Computed values

Calculations on CHC(C)O on the (10$\bar{1}$5) surface of ruthenium with optB88-vdW//rev-vdW-DF2 (remark: the same calculation in rev-vdW-DF2 missed its lab check) yield a formation energy w.r.t. CH$_4$(g) + H$_2$O(g) + H$_2$(g) of 3.20 eV.
Calculations on the gas-phase dissociation HfMeF3⁻ → HfMeF2⁻ + F with ωB97M-V//ωB97X-D3(BJ) (remark: not checked against measurements) yield a D(0 K) of 6.30 eV.
Calculations on substitutional Si on the In site in indium phosphide (charge +1, atom: P with 1 Si at 2.30 Å and 3 In at 2.62 to 2.63 Å, 2.3 Å from the defect) with DFT-r2SCAN yield a ground-state Bader charge of P of -1.04 e and a Bader charge difference Δq of P (defective minus pristine crystal) of -0.22 e.
Calculations on Co grown pseudomorphically on V(110) with r2SCAN+rVV10 (remark: this method missed its lab check on wetting; the slab's magnetism may be an artefact) yield a first-monolayer subsurface energy relative to the surface overlayer, per atom (negative if burial is favoured) of 0.32 eV.
Calculations on non-polar orthorhombic (Pbcn) HfO2 with Lu on 6.25% of the cation sites and Ta on 6.25% of the cation sites (stress-free, one quasi-random Hf28Lu2Ta2O64 cell) with r2SCAN+rVV10 (remark: not checked against measurements) yield a calculated E$_{gap}$ (counting any defect levels) of 4.7 eV.
With HISS, we obtain for V_O in a-In-Ga-Zn-O (In:Ga:Zn = 2:1:1) (remark: a learned potential made the glass; not checked against measurements) an inter-sample standard deviation of the +2/0 thermodynamic charge transition level, between the lowest-energy sites of each charge state of 0.14 eV.
Calculations on substitutional Sb on the Al site in α-alumina (charge -3, spin 1/2, about C1 symmetry, nucleus: Al with 6 O at 1.86 to 2.06 Å, 2.75 Å from the atom with the most spin) with DFT-HSE06 (remark: this charge is never the stable one; the isotropic part lacks core polarization) yield a ²⁷Al Fermi contact coupling A$_{iso}$ of 97.1 MHz and a ²⁷Al dipolar hyperfine coupling b (A$_∥$ = a$_{iso}$ + 2b) of 8.28 MHz.
Calculations on gaseous Sc(NCO)3 (name: tris(isocyanato)scandium) with r2SCAN-D4//ωB97X-D3(BJ) (remark: not checked against measurements) yield an ionisation energy (vertical) of 9.83 eV, an adiabatic ionization potential of 9.93 eV, an EA_v of 1.57 eV, an adiabatic electron affinity E$_{ea}$ of 1.86 eV and a VDE of the anion of 2.25 eV.
Calculations on polar o-phase ZrO$_2$ with Ge on 6.25% of cation sites, the dopants occupying neighbouring cation planes one after another, perpendicular to the Pca2_1 c axis (σ = 0, Zr$_{30}$Ge$_2$O$_{64}$ supercell) with DFT-r2SCAN (remark: not checked against measurements; uncertain, as one strain is very soft) yield a K$_{VRH}$ of 188 GPa and a VRH shear modulus of 76 GPa.
With r2SCAN+rVV10, we obtain for the reaction Ga* + 3 F* + 3 Hhfac(g) → Ga vacancy + Ga(hfac)3(g) + 3 HF(g) at a top Ga atom (originally bonded to 5 F) on GaF$_3$(01$\bar{1}$2) (5-fold-coordinated site) (2.01 nm² surface cell) (remark: this method missed its lab check on which materials etch) a total reaction energy per atom removed of 3.16 eV.
Calculations on methoxo(methyl)bis(methylcyclopentadienyl)hafnium adsorbed on a full inhibitor layer of acetic acid (bound by AcOH + OH* → C2H3O2* + H2O; 3.4 per nm²), less one molecule per cell, on OH-terminated amorphous SiO$_2$ (4.1 OH nm⁻²) (cell footprint 1.45 nm², gas pressure set to 10 Pa) with transition-state theory on ωB97M-V//r2SCAN+rVV10 (remark: not checked against measurements; one patch of a glass that a learned potential made; the slab has a lower form; with estimated vibrations) yield a log10(equilibrium coverage) of the molecularly adsorbed species at 250 °C, as a fraction of sites and with reactions neglected of -4.7.
Calculations on the gas-phase dissociative ionization e⁻ + WF5(SMe) → WF4(SMe) + F⁺ + 2 e⁻ with B2GP-PLYP-D3(BJ)//ωB97X-D3(BJ) (remark: not checked against measurements) yield a minimum energy thermochemically required for the reaction at 0 K of 21.58 eV.
With HSE06 on r2SCAN geometries, we obtain for interstitial H (charge 0; as H on metal; nearest metals Zn at 1.7 Å, Zn at 2.0 Å, Ga at 2.6 Å, Ga at 3.3 Å and In at 3.3 Å) in a-InGaZnO (In:Ga:Zn = 1:1:2) (remark: not checked against measurements; a learned potential made the glass; the structure isn't a minimum in HSE06; this form is never the stable one in HSE06) a root-mean-square width of the entire electron spin resonance spectrum arising from indium, gallium and hydrogen hyperfine interactions of 17.5 mT, an rms EPR linewidth ΔB$_{rms}$ (whole pattern, In, Ga and H hyperfine structure, top-contributing nucleus left out) of 9.8 mT and a participation ratio P of the spin distribution (~160-atom cell, whole cell = 1) of 0.026.
Calculations on the reactant complex of the gas-phase ligand exchange Ni(CH2CHCH2)Cp + Zn(C2H5)2 → Ni(C2H5)Cp + Zn(CH2CHCH2)(C2H5) (singlet) with ωB97X-D3(BJ) yield a d(Zn–C) for the bond formed by the reaction of 3.01 angstrom and a Mayer bond order of the new Zn–C bond made by the reaction of 0.04.
With scalar-relativistic Hartree-Fock, we obtain for the lutetium–hafnium neutral-atom pair in isolation (lowest electronic state found, head-on collision, vs. center-of-mass energy) (remark: not checked against measurements; lacks spin-orbit coupling, which matters here) a classical turning point at 1 eV of 2.292 angstrom, a classical turning point at 3 eV of 2.093 angstrom, a classical turning point at 10 eV of 1.779 angstrom, a classical turning point at 30 eV of 1.495 angstrom and a classical turning point at 100 eV of 1.206 angstrom.
Calculations on randomly distributed substitutional Ge on Si sites in cobalt monosilicide [No. 198] (c = 6.2/100 per lattice site, or 12% relative to Si sites only) with DFT-PBEsol yield a closest Ge···Ge contact of 2.75 angstrom, a minimum Ge–Si nearest-neighbor distance of 2.71 angstrom, a minimum Ge–Co nearest-neighbor distance of 2.31 angstrom, a closest Si···Si contact of 2.68 angstrom, a minimum Si–Co nearest-neighbor distance of 2.26 angstrom and a closest Co···Co contact of 2.65 angstrom.
With r2SCAN+rVV10, we obtain for Sb on Sn's site in free-standing monolayer SnSe (puckered) (remark: a lower bound, as the guest's own compounds aren't counted; not checked against measurements) a formation energy of the neutral defect (Sn-rich, Sb from solid Sb) of 1.33 eV and a formation energy of the neutral defect (Se-rich, Sb from solid Sb) of 0.68 eV.
With r2SCAN-D4//ωB97X-D3(BJ), we obtain for the gas-phase dissociative ionization e⁻ + WO2(OiPr)2 → WO(OiPr)2 + O⁺ + 2 e⁻ (remark: not checked against measurements) a minimum energy thermochemically required for the reaction at 0 K of 21.01 eV.
Calculations on the aqueous cleavage of the B-O bond of [B(OH)3-OSiH3]⁻ (a cluster model of borosilicate glass) by water (helped by H3PO4) (3 additional explicit water molecules, 1 M etchant, dissociative pathway) with LC-ωPBE-D3(BJ)/SMD//B3LYP-D4 (remark: this method missed its lab check) yield a Gibbs energy change ΔG for forming the prereaction complex from the separated reactants at 25 °C of -20.7 kJ/mol, a Gibbs energy of the first transition state relative to the separated reactants (B-O breaks and 2 H transfers, 25 °C) of -3.3 kJ/mol, a G(intermediate) − G(separated reactants) at 25 °C (bond cleaved, no new bond in its place) of -35.3 kJ/mol, a G(TS2) − ΣG(isolated reactants) for the B–O bond-forming step at 25 °C of 10.9 kJ/mol and a Gibbs energy ΔG of the post-reactive complex relative to the reactants at infinite separation (25 °C) of 1.3 kJ/mol.
With r2SCAN+rVV10, we obtain for a C atom (bonded to 3 H and C) of intact adsorbed HexSH on clean Mo(110) (adsorbed at a surface density of 0.89 × 10¹⁴ per cm²) (remark: at best metastable, as a reacted form is lower) a d(C–H) of 1.09 angstrom, a r(C-C) of 1.52 angstrom and a height relative to the topmost heavy atom of the surface before adsorption of 3.9 angstrom.
With r2SCAN-D4//ωB97X-D3(BJ), we obtain for the gas-phase dissociative ionization e⁻ + Pd(allyl)(NH2) → Pd(allyl)⁺ + NH2 + 2 e⁻ (remark: not checked against measurements) a minimum energy thermochemically required for the reaction at 0 K of 9.40 eV.
With r2SCAN with HSE06 band edges, we obtain for Si in an interstitial position in gallium phosphide (under the most favourable growth conditions for the dopant, Δμ_Si = 0 eV relative to the elemental phase) (remark: a lower state may be missing; the guest may have taken a host atom's site; not checked against measurements) an energy of formation for net charge 0 with the electron chemical potential at the VBM of 4.75 eV, an energy of formation for net charge -1 with the electron chemical potential at the VBM of 6.30 eV and an energy of formation for net charge -2 with the electron chemical potential at the VBM of 8.11 eV.
Calculations on O vacancy with added N near the amorphous HfO$_2$/amorphous InGa$_3$Zn$_2$O$_8$ interface (0.2 Å from interface 1 on the amorphous HfO$_2$ side) with DFT-HSE06 (remark: one site in one model; includes a wider rearrangement of the stack; a lower structure may be missing; the passivant doesn't stay bonded at the defect; not checked against measurements) yield a reaction energy of passivation with N$_2$ as the atomic reservoir, E$_F$ at midgap of amorphous InGa$_3$Zn$_2$O$_8$ (negative if exothermic) of 0.08 eV and a DFT reaction energy of NH$_3$ passivation with 3/2 H$_2$ by-product, E$_F$ at mid-gap in amorphous InGa$_3$Zn$_2$O$_8$ (negative values exothermic) of 1.19 eV.
Calculations on the reaction O-H* + MoF6 → O-MoF5* + HF (first ligand exchange) on hydroxylated monoclinic HfO$_2$($\bar{1}$11) surface with terminal and bridging OH densities of 2.3 and 2.3 nm⁻², respectively (1.31 nm² surface cell) with r2SCAN+rVV10 (remark: not checked against measurements) yield a reaction energy from separated reactants to separated products, best site found of -2.19 eV.
With ωB97M-V//r2SCAN+rVV10 with a CCSD(T) cluster correction, we obtain for the etch step (*Si)2(*SiH)SiF + HF(g) → (*Si)2SiF2 + *SiH2 (HF breaking the Si-Si dimer bond; biaxially strained by -2%) on Si(100)-(2×1), with one H on each dimer atom (1.14 nm² cell) (remark: not checked against measurements) an initial-state adsorption energy E$_{ads}$ (negative values indicate binding) of -0.34 eV and a reaction energy from the separated reactants to the product of -1.49 eV.
Calculations on a substitutional S dopant in copper with DFT-PBEsol (remark: this method missed its lab check) yield a relaxation volume of 3.2 Å³, a formation energy sensitivity to equibiaxial tensile strain in the (111) plane, ∂E$_{form}$/∂ε of -42 meV/% and a dE_f/dε (uniaxial stress ∥ [100], tensile ε > 0) of -6 meV/%.
With r2SCAN+rVV10, we obtain for a free-standing (100) film of 2 cation layers cut from antipolar orthorhombic (Pbca) Hf0.5Zr0.5O2 (indexed on a 10.0 × 5.2 × 5.1 Å cell, Hf and Zr in alternate planes, bare) (remark: not checked against measurements) a mean Bader charge of the cations in cation layer 1, counted inward from the surface and averaged over the two faces of 2.56 e.
Calculations on an extra Zn atom in organosilicate glass (SiCOH) with one methyl group to three Si (charge +2, Fermi level at mid-gap, mean over cells' lowest sites) with HSE06 on r2SCAN geometries (remark: not checked against measurements; the glass is a bond-switching model) yield a solution energy (atomic Zn reference) of 1.78 eV.
With rev-vdW-DF2, we obtain for PH3 adsorbed on Rh(111) a ΔZPE of adsorption of 0.1 eV, a total net Bader charge summed over the adsorbate atoms of 0.27 e, an adsorption-induced work function change at a coverage of one adsorbate per 1.01 nm² of -0.69 eV and an upper end of the adsorbate's harmonic vibrational spectrum of 2334 cm-1.
Calculations on rutile TiO$_2$ with 2 Ti replaced by Al and 1 oxygen vacancy in a supercell of 16 formula units (most stable of the arrangements considered, (101) epilayer, +2% equibiaxial strain, symmetry P1, directions of the ideal rutile lattice, one domain at 0 K, strain held constant) with DFT-PBEsol (remark: the same calculation in r2SCAN+rVV10 missed its lab check; the rutile cell can't hold a distortion that may lower it; for one orientation of the dopants; seems to include a switch that may be irreversible; the cell is polar, so this may be a frozen ferroelectric's response; r2SCAN+rVV10 missed a lab check of how strain shifts anatase's soft mode; undoped rutile TiO2 comes out much too soft) yield a through-thickness polarization induced by a 1 MV/cm field (polarity with the stronger response) of 33.86 μC cm⁻² and a stored energy density U (E = 1 MV/cm, out of plane, softer polarity) of 4.77 J/cm³.
Calculations on the aqueous cleavage of the Si-O bond of Si(OH)2-O in the ring Si(OH)2O(Si(OH)2O)2 (a cluster model of strained SiO2) by HF (3 additional explicit H₂O, etchant at 1 mol L⁻¹, associative reaction path) with ωB97M-V/C-PCM//B3LYP-D4 (remark: this method missed its lab check) yield a Gibbs energy change ΔG for forming the prereaction complex from the separated reactants at 25 °C of 9.5 kJ/mol, a Gibbs free energy of the first transition state (Si-F bond formation and H transfer) relative to the separated reactants at 25 °C of 55.6 kJ/mol, a free energy of the adduct intermediate relative to the isolated reactants at 25 °C of 44.8 kJ/mol, a Gibbs free energy of TS2 (Si–O bond cleavage with H transfer) relative to the separated reactants at 25 °C of 46.6 kJ/mol and a Gibbs energy ΔG of the post-reactive complex relative to the reactants at infinite separation (25 °C) of -3.6 kJ/mol.
With LAK on r2SCAN geometries, we obtain for an O atom (bonded to 1 In and 2 Ga; 3.03 Å from the defect) at an O vacancy holding two H (charge +2; as one H on metal and a hydroxyl; the missing O was bonded to 1 In and 2 Ga; nearest metals Ga at 1.6 Å, In at 2.1 Å, Ga at 2.7 Å, Ga at 3.0 Å and In at 3.2 Å) in amorphous In-Ga mixed oxide with a molar In-to-Ga ratio of 1:1 (remark: such values missed their lab check; a learned potential made the glass; the sign means little, as η is near 1) an electric quadrupole coupling constant C_Q of the O-17 nucleus of -3.17 MHz.